Computed values

tetragonal Al2TiHf in P4/mmm, neutral point defect H_i, calculated in a cell of 32 atoms by DFT-r2SCAN -> largest displacement magnitude among host-lattice atoms 0.078 Å
monoclinic AlGa3P2As2 in Pm, neutral point defect Li_i, calculated in a cell of 32 atoms by DFT-r2SCAN -> largest displacement magnitude among host-lattice atoms 0.063 Å
orthorhombic Ga3B2As5 in Imm2, neutral point defect V_As (next to 1 B), calculated in a cell of 50 atoms by DFT-r2SCAN -> largest displacement magnitude among host-lattice atoms 0.575 Å
rhombohedral Cu3Ni3S8 in R-3m, neutral point defect Ni_i, calculated in a cell of 28 atoms by DFT-r2SCAN -> largest displacement magnitude among host-lattice atoms 0.304 Å
La2Au7Al3 in P2/m, neutral B interstitial, 24-atom cell by DFT-r2SCAN -> largest displacement magnitude among host-lattice atoms 0.949 Å
trigonal Sn4In2CuAu in P3m1, neutral point defect In_Cu, calculated in a cell of 32 atoms by DFT-PBEsol (remark: doubtful: the cell, or its vacuum, may be too small for this result) -> largest displacement magnitude among host-lattice atoms 0.991 Å
monoclinic Sn5PbSe6 in C2/m, neutral point defect F_i, calculated in a cell of 36 atoms by DFT-r2SCAN (remark: doubtful: the cells may differ in a second way, such as a distortion that only some of them made, so their differences needn't come from the stated change) -> largest displacement magnitude among host-lattice atoms 0.382 Å
monoclinic Ba6S5Te in C2/m, neutral point defect H_i, calculated in a cell of 36 atoms by DFT-r2SCAN -> largest displacement magnitude among host-lattice atoms 0.086 Å